According to DFT-r2SCAN, the NbOI$_2$-type NbOCl$_2$ monolayer (at -2% strain along the halogen-bridged axis with the other axis held, in a form with the cell's two metals shifted opposite ways, on the polar form's lattice) (remark: not checked against measurements) has an E − E$_{polar}$ of 12.68 meV per 8-atom cell.